| formula | space group | case | theory | remark | result | measured |
|---|---|---|---|---|---|---|
| VTiSi4 | Amm2 | - | PET-OMat-S (machine-learned potential) | - | incompressibility 142 GPa | - |
| Cd2Zn3S3Se2 | R3m | - | MACE-MPA-0+D3(BJ) (machine-learned potential) | - | Hill-averaged shear modulus GH 15.68 GPa; E_VRH 43.31 GPa; C11 86.59 GPa; C12 47.31 GPa; C13 41.47 GPa; C33 115.8 GPa | - |
| VSeTe | - | two-dimensional crystal | DFT-r2SCAN | - | net spin moment 0.41 μB per atom | - |
| LiAg2Pb | Fm-3m | - | DFT-PBE | - | frequency of the lowest Γ-point optical mode (negative values denote imaginary frequencies) 72.77 1/cm | - |
| GaVGe2 | R3m | at 2 GPa | r2SCAN+rVV10 | - | near-Fermi-level density of states (DOS, window half-width ≈ 0.2 eV) 0.657 states/eV per atom; mean carrier speed at the Fermi energy 4.514 10⁵ m/s | - |
| 1T-HfS2 | P-3m1 | - | PET-OMAD-S+D3(BJ) (machine-learned potential) | - | average volume per atom 20.3 Å^3/atom | - |
| alpha-GaN | - | +1.2% biaxial strain in the (11-20) plane | DFT-PBEsol | - | E(ε) − E(0) 3.797 meV per atom; average of the two in-plane principal stresses (tension taken as positive) 4.564 GPa | - |
| LiC | Immm | +1.5% uniaxial strain along [001] | PET-MAD-S 1.6 (machine-learned potential) | - | E(ε) − E(0) 0.624 meV per atom; applied uniaxial stress (σ > 0 for tension) 1.174 GPa | - |
| NiGe | Pnma | on the lattice of RhGe | DFT-PBEsol | - | mean nearest-neighbour distance 2.418 Å; average of the 6 shortest interatomic distances from the Ni site 2.502 Å | - |
| ordered Ge0.5Si0.5O2 | I-4 | +2.4% biaxial strain in the (110) plane, other dimensions held | revTPSS | - | calculated electronic band gap 5.04 eV | - |
| SrGaAl2Si | P-3m1 | +2% uniaxial strain along [1-100] | PET-MAD-S 1.6 (machine-learned potential) | - | average volume per atom 23.4 Å^3/atom | - |
| Au7Ag3Sn2Bi3 | P3m1 | - | DFT-PBE | - | E_f 0.01 eV atom⁻¹ | - |
| Ca2Si | Pnma | on the lattice of Sr2Si | DFT-PBEsol | - | calculated electronic band gap 0.36 eV | unstrained Ca2Si (Pnma): band gap 0.9 eV (298 K) |
| low cristobalite (SiO2) | - | +3.38% shear strain between [110] and [001] | DFT-PBEsol | - | CBM effective mass 0.54 m_e | SiO2 (amorphous): electron mass 0.5 m_e (film, tunnelling effective mass, thermally grown thin oxide, Fowler-Nordheim tunnelling) |
| vacancy-ordered double perovskite Cs2PdBr6 | Fm-3m | - | HSE06@PBE | - | calculated electronic band gap 1.61 eV | band gap 1.6 eV (vacancy-ordered perovskite, direct) |
| LiTaO3 | C2/c | -3% biaxial strain in the (100) plane, other dimensions held | DFT-PBE | - | E(ε) − E(0) 12.98 meV per atom; average of the two in-plane principal stresses (tension taken as positive) -5.607 GPa | - |
| HfZrSe4 | - | sheet, -1.2% uniaxial strain in its plane, at right angles to a shortest lattice vector | HSEsol | - | calculated Eg^dir 0.931 eV | - |
| LiVP3O10H | C2 | - | HSEsol | - | net spin moment 0.12 μB per atom | - |
| FeCoB2 | P21/m | +2% uniaxial strain along [100] | DFT-PBE | - | maximum first-shell bond length around boron 1.814 Å; average transverse strain -0.653 % | - |
| BaSrO2 | R-3m | - | DFT-PBEsol | - | calculated electronic band gap 2.47 eV | - |
| HfZr2CN2 | P3m1 | -1.2% uniaxial strain along [0001] | DFT-PBEsol | - | average transverse strain 0.307 % | - |
| double perovskite Ba2NiMoO6 | - | - | DFT-PBEsol | doubtful | calculated electronic band gap 0.82 eV | - |
| chalcopyrite MgSiAs2 | - | - | PET-OMAD-S (machine-learned potential) | - | average volume per atom 23.4 Å^3/atom | - |
| CaP2Cr2O8 | R-3 | - | PBE+U | - | E_f -2.55 eV atom⁻¹ | - |